Crystal, System, Functional, Remark, Result
"Ru (0001), bare", "reaction HfCp(NMe2)3 → C11H22HfN3* + H* (by C-H scission; HfCp(NMe2)3 = (cyclopentadienyl)tris(dimethylamido)hafnium) at a full inhibitor layer of butyl(dimethylamino)dimethylsilane (bound by SiMe2(nBu)(NMe2) → SiC8H20N* + ½ H2; 1.9 per nm²), at a gas pressure of 10 Pa, in a 1.57 nm² simulation cell", transition-state theory on r2SCAN+rVV10, "not checked against measurements; the inhibitors move aside, over an unknown barrier; with estimated vibrations", Arrhenius activation energy of the reaction from the adsorbed state (250 °C) 1.14 eV; log10 of the prefactor of the reaction from the adsorbed state in s⁻¹ (250 °C) 8.4; log10 of the rate constant of the reaction from the adsorbed state in s⁻¹ (250 °C) -2.7; log10 of the reaction probability per collision (250 °C) -15.4
bare TiN(100) slab, "reaction Mo(CO)6 → Mo(CO)5* + CO* at a full inhibitor layer of hexafluoroacetylacetone (enol) (bound by Hhfac → C5HO2F6* + ½ H2; 2.8 per nm²), less one molecule per cell,, at a gas pressure of 10 Pa, in a 1.78 nm² simulation cell", transition-state theory on rev-vdW-DF2//r2SCAN+rVV10, not checked against measurements; its electronic state is in doubt; with estimated vibrations, "Arrhenius activation energy of the reaction from the adsorbed state (250 °C) 1.58 eV; log10 of the rate constant of the reaction from the adsorbed state in s⁻¹ (250 °C) -2.1; log10 of the reverse rate constant in s⁻¹ (250 °C) 6.0; log10 of the forward rate per site in s⁻¹, ignoring the reverse reaction (250 °C) -15.7"
amorphous HfO2 slab terminated by 6.7 F per nm², "reaction Ru(tmm)(CO)3 → Ru(tmm)(CO)2* + CO (Ru(tmm)(CO)3 = tricarbonyl(trimethylenemethane)ruthenium), at a gas pressure of 10 Pa, in a 1.19 nm² simulation cell", transition-state theory on HSE06-D3(BJ)//r2SCAN+rVV10, r2SCAN+rVV10 missed its lab check on sticking probabilities; one patch of a glass that a learned potential made; the slab has a lower form, Arrhenius activation energy of the reaction from the adsorbed state (250 °C) 1.91 eV; log10 of the rate constant of the reaction from the adsorbed state in s⁻¹ (250 °C) -5.6; log10 of the reverse rate constant in s⁻¹ (250 °C) 11.4; log10 of the reaction probability per collision (250 °C) -13.3
a-SiO2 slab with 4.1 surface OH per nm², "reaction [C8H17O3P]H* + HfCl4 → [C8H17O3P]HfCl3* + HCl at a full inhibitor layer of octylphosphonic acid (bound by OctPO3H2 + OH* → PC8H18O3* + H2O; 4.1 per nm²), less one molecule per cell,, at a gas pressure of 10 Pa, in a 1.45 nm² simulation cell", transition-state theory on optB88-vdW//r2SCAN+rVV10, "not checked against measurements; a higher saddle may lie on the way; from a constrained structure, not a true saddle; one patch of a glass that a learned potential made; the products lie above the transition state; the reference layer relaxed to a lower form; the slab has a lower form; with estimated vibrations", Arrhenius activation energy of the reaction from the adsorbed state (250 °C) 0.34 eV; log10 of the rate constant of the reaction from the adsorbed state in s⁻¹ (250 °C) 9.0; log10 of the reaction probability per collision (250 °C) -1.3
bare W(110), "reaction MoCl5 → MoCl4* + Cl* at a full inhibitor layer of aniline (bound by aniline → C6H6N* + ½ H2; 2.7 per nm²), 1.48 nm² cell, gas at 10 Pa", transition-state theory on optB88-vdW//r2SCAN+rVV10, "not checked against measurements; from a constrained structure, not a true saddle; the inhibitors move aside, over an unknown barrier; with estimated vibrations", "Arrhenius activation energy of the reaction from the adsorbed state (400 °C) 0.19 eV; log10 of the rate constant of the reaction from the adsorbed state in s⁻¹ (400 °C) 11.8; log10 of the forward rate per site in s⁻¹, ignoring the reverse reaction (400 °C) 4.1"
"Cu (111), bare", "reaction Si(OH)(OtBu)3 → C12H27O4Si* + H* (by O-H scission; Si(OH)(OtBu)3 = tris(tert-butoxy)(hydroxy)silane), at a gas pressure of 10 Pa, in a 1.48 nm² simulation cell", transition-state theory on rev-vdW-DF2//r2SCAN+rVV10, this method missed its lab check on sticking probabilities, Arrhenius activation energy of the reaction from the adsorbed state (250 °C) 0.79 eV; log10 of the rate constant of the reaction from the adsorbed state in s⁻¹ (250 °C) 5.1; log10 of the reverse rate constant in s⁻¹ (250 °C) 2.6; log10 of the reaction probability per collision (250 °C) -4.7